At the HISS level, substitutional Fe on the Zn site in zinc-blende ZnSe (total magnetization (μB): 5 for q = +1, 4 for q = 0) (remark: this method missed its lab check) shows a transition level above valence band (+1/0) of 0.09 eV and a transition level below conduction band (+1/0) of 2.77 eV. When ZnSe (F-43m) is measured, the defect level above the valence band is 1.25 eV (for Fe, donor (0/+), substitutional on cation site) and the defect level above the valence band is 1.1 eV (for Fe, donor (0/+), substitutional on cation site).

At the RPBE//rev-vdW-DF2 level, the elementary step H2O* → OH* + H* on the Si-precovered (15.8 per nm²) Si-terminated PtSi(011) surface, axes b < a < c (cell cross-section 1.58 nm^2) (remark: the surface itself rearranges; the search may have missed a lower arrangement of the layer; the reactant is unbound in this method, so this means little) shows an activation barrier from the adsorbed reactant of 0.15 eV.

According to DFT (r2SCAN), a (101)-oriented tetragonal NbAl3 surface in I4/mmm (Al3Ti-type (D0_22), relaxed 1×1 slab of 17.5 Å, cut across a 0.87 Å interlayer spacing, Al termination on both faces, surface Al atom on one face) (remark: r2SCAN probably overstates the clean faces' magnetism) has a shortest Al-Al distance (the lower of its 2 distinct values) of 2.635 Å and a shortest Al-Al distance (the higher of its 2 distinct values) of 2.664 Å.

At the DFT (r2SCAN) level, a defect pair of substitutional F on the O site and substitutional Ta on the Hf site in ordered Hf0.5Zr0.5O2 in Pc (polar orthorhombic, layer-by-layer Hf/Zr ordering on (001), defect charge -2, O site (nearest neighbors: 2 Hf at 2.13–2.25 Å, 2 Zr at 2.13–2.26 Å)) shows a Bader charge of Zr (one atom 3.0 Å from the defect's centre) of 2.67 e, a Bader charge of O (mean over 2 atoms 3.2 Å from the defect's centre) of -1.33 e, a Bader charge of O (one atom 3.3 Å from the defect's centre) of -1.31 e, a Bader charge of Zr (one atom 3.4 Å from the defect's centre) of 2.43 e, a Bader charge of O (one atom 3.5 Å from the defect's centre) of -1.34 e and a Bader charge of Hf (one atom 3.6 Å from the defect's centre) of 2.37 e.

At the G0W0@ωB97X-D3(BJ)//ωB97X-D3(BJ) level, gaseous Co(CO)(NO)(SMe2) (name: carbonyl(dimethyl sulfide)(nitrosyl)cobalt) (remark: not checked against measurements; spin-contaminated) shows a binding energy of occupied level 31 (counted from the highest, with levels of like energy grouped) of 21.5 eV, a binding energy of occupied level 32 (counted from the highest, with levels of like energy grouped) of 23.7 eV, a binding energy of occupied level 33 (counted from the highest, with levels of like energy grouped) of 26.1 eV, a binding energy of occupied level 34 (counted from the highest, with levels of like energy grouped) of 33.5 eV and a binding energy of occupied level 35 (counted from the highest, with levels of like energy grouped) of 34.4 eV.

At the rev-vdW-DF2//r2SCAN+rVV10 level, the reaction O-Si(NCO)3* + H2O → O-Si(NCO)2(OH)* + HNCO (co-reactant's ligand exchange; following O-H* + Si(NCO)4 → O-Si(NCO)3* + HNCO; the grafted Si is bonded to one O of the surface) on non-crystalline SiO2 bearing 4.1 surface OH groups per nm² (slab area 1.45 nm² per cell) (remark: not checked against measurements; one patch of a glass that a learned potential made) shows an adsorption energy before reaction (negative if bound) of -0.51 eV, a reaction energy (from the separated reactants to the separated products) of -0.23 eV, a reaction energy (from the separated reactants to the adsorbed products, before desorption) of -0.93 eV and a desorption energy of the gaseous product of 0.70 eV.

According to ωB97X-D3(BJ), the activated complex in the gas-phase protolytic reaction between NbF5 and PH3 that yields Nb(PH2)F4 and HF (on the singlet potential energy surface) has a H-F distance (forming bond) of 1.16 Å and a H-F Mayer bond order (forming bond) of 0.45.

According to RPBE on rescaled r2SCAN geometries, N in an interstitial position in tetragonal WSi2 in I4/mmm (N2 partial pressure of 1 bar, provided no compound precipitates) (remark: not checked against measurements) has a log10 of the solubility in N atoms per host atom (100 °C) of -48.6, a log10 of the solubility in N atoms per host atom (400 °C) of -29.0 and a log10 of the solubility in N atoms per host atom (800 °C) of -19.8.

According to optB86b-vdW, a bilayer of GaSe-type GaInSe2 (Se-In-Ga-Se from the bottom) on SnSe2 in AbC AccA stacking (stacking written from the bottom layer up, anion sites capitalized, lattice mismatch fully accommodated by strain) (remark: not checked against measurements; sensitive to the choice of valence shells) has an interlayer spacing between the facing atomic planes of 3.038 Å.

According to RPBE//r2SCAN+rVV10, the reaction Ca(OCH3)2* + 2 H* (on O) → Ca vacancy holding 2 H + Ca(OCH3)2(g) at a top Ca atom (originally bonded to 5 O) on clean (100) surface of CaO (1.37 nm^2 surface supercell) (remark: not checked against measurements) has a desorption energy of the etch product of 2.55 eV.

According to r2SCAN+rVV10//rev-vdW-DF2, the reaction Ru(acac)2(CO)2* → Ru(acac)2(CO)* + CO* on Al-terminated RuAl(100) precovered with 2.5 CH3 per nm² (1.61 nm² cell, acac: acetylacetonate) (remark: the same calculation in rev-vdW-DF2 missed its lab check on clean surfaces' barriers) has an activation barrier from the adsorbed reactant of 0.95 eV.

According to LAK on r2SCAN geometries, an In atom (bonded to 6 O; 2.80 Å from the defect) at interstitial H (charge -1; as a hydroxyl; nearest metals Zn at 2.5 Å, Zn at 2.6 Å, In at 2.8 Å, Ga at 3.0 Å and In at 3.2 Å) in amorphous 2:1:3 indium-gallium-zinc oxide (remark: such values missed their lab check, which had only other elements; a learned potential made the glass; it may ionize in a larger cell; metals trap two of the electrons, and in HSE06 such forms are almost never as stable as charge +1; includes a lasting rearrangement of the glass; the sign means little, as η is near 1) has a quadrupole coupling C_Q of ¹¹⁵In of -195 MHz.

At the B3LYP-D4/C-PCM level, the second intermediate formed during Si–N scission of the Si3N4 model cluster SiF3-N(SiH3)2 by OH⁻ in water (6 further explicit waters, etchant at 1 mol/L, associative path; at this point: adduct) shows a Si-N distance (bond to the leaving group) of 1.844 Å.

At the DFT (r2SCAN) level, Te on P's site in zinc-blende GaP in F-43m (charge +1, atom: P with 4 Ga at 2.33 to 2.37 Å, 3.9 Å from the defect) shows a Bader charge of P (ground state) of -0.79 e and a change in the Bader charge of P (from the perfect crystal) of 0.01 e.

According to DFT (r2SCAN), an O atom (bonded to 1 In and 2 Zn; 3.84 Å from the defect) at an O vacancy (charge 0; the missing O was bonded to 1 In and 2 Zn; nearest metals Zn at 1.9 Å, Zn at 2.0 Å, Ga at 2.7 Å, In at 2.7 Å and Zn at 3.5 Å) in amorphous 1:1:2 indium-gallium-zinc oxide (remark: not checked against measurements; a learned potential made the glass; with the core hole its sign may differ) has an initial-state O 1s binding-energy shift (relative to its element's mean in the defect-free film) of -0.07 eV and an initial-state O 1s binding-energy shift (relative to the same atom without the defect) of 0.17 eV.

According to PBEsol ΔSCF on r2SCAN+rVV10 geometries, a Si atom (in a molecule with no bond to the surface; bonded to 3 H and N) of intact adsorbed SiH3(NiPr2) on clean Rh(111) surface (areal coverage of 1.01 per square nanometer) (remark: its lab check passed, but had no case like this; at best metastable, as a reacted form is lower; the hole is probably overscreened in this small cell; a charge-transfer final state, so the main line may lie higher) has a core-level Si 2p3/2 binding energy (from the Fermi level, calibrated to one measured line) of 100.85 eV.

According to HSE06 on r2SCAN+rVV10 geometries, AlN (wurtzite), Li content 2.08% and Si content 4.17% of cation sites (0 GPa, one Al45Si2LiN48 quasirandom supercell, lowest of the unconstrained ferroelectric switching paths found, 48 formula units) has a calculated band gap (at the transition state) of 4.67 eV.

At the rev-vdW-DF2//r2SCAN+rVV10 level, Si2Cl6 on GaN(0001), top Ga atoms three-quarters OH-terminated and one-quarter H2O-terminated (coverage 0.95 × 10¹⁴ cm⁻², molecular state) (remark: not checked against measurements; partly dissociated, with a bond stretched by over 18%; the slab has an unscreened polarization field; the surface is metastable, as it has a lower form; at best metastable, as a reacted form is lower in r2SCAN+rVV10; a bond of the surface opens) shows an adsorption energy (negative if bound) of -0.73 eV.

At the r2SCAN+rVV10 with HSE06 band edges level, Pd on Ga's site in GaAlSb2 in P-4m2 (an ordered alloy) (remark: a lower state may be missing; a further charge may be stable) shows a highest stable charge of 0.00 e.

At the transition-state theory on r2SCAN+rVV10 level, one adsorbed In atom on an Mo(211) substrate (remark: this method missed its lab check on barriers; the program warned about an electronic state; the slab's magnetism may be an artefact; the prefactor is assumed, and may be tenfold off) shows a rate per path of exchange with a surface atom (25 °C) of 1.4e-17 s⁻¹, a rate per path of exchange with a surface atom (100 °C) of 9.9e-12 s⁻¹, a rate per path of exchange with a surface atom (250 °C) of 4.6e-05 s⁻¹ and a rate per path of exchange with a surface atom (400 °C) of 0.23 s⁻¹.

According to DFT (r2SCAN), S diffusing interstitially in theta-Al2O3 in C2/m (path: the lowest for long-range travel along one line, charge -2) (remark: a rival form or path lies close; it may have changed its form; not checked against measurements) has a migration barrier at -2% biaxial strain in the (001) plane of 2.229 eV.

At the r2SCAN+rVV10//rev-vdW-DF2 level, the surface reaction IrCl(CO)3(ads) + O(ads) → IrCl(CO)2(ads) + CO2(ads) on Ir(111) bearing 7.8 preadsorbed O per nm² (cell cross-section 1.03 nm^2) (remark: the same calculation in rev-vdW-DF2 missed its lab check on clean surfaces' barriers; the barrier may be too high, as the path starts above the reactants' lowest state; the layer rearranges into a higher form than its reference, and a lower one may exist; the barrier may be too low, as DFT didn't follow the whole path; a lower path may have been missed; DFT didn't follow the whole path) shows an activation barrier from the separately adsorbed reactants of 1.25 eV.

According to LAK on r2SCAN geometries, GaAlAs2:Be (P-4m2, [Be] = 6.8×10²⁰ cm⁻³, 6.25% of Ga sites) (chemically ordered alloy, periodic neutral impurities, r2SCAN lattice of the undoped host, spin-orbit coupling neglected) (remark: the same calculation in HSE06 missed its lab check) has a rise of the absorption edge of 0.226 eV, an optical effective mass of the holes of 0.503 m_e and a unscreened plasma energy of 1.37 eV.

According to B3LYP-D4/C-PCM with no outer waters, [Pt(NH3)(OH)4(H2O)] dissolved in water (six-coordinate octahedral, total spin 0) has a O-H bond length of the most positive H of 0.976 Å, a zero-point energy of 311.5 kJ/mol and a coordination number of Pt of 6.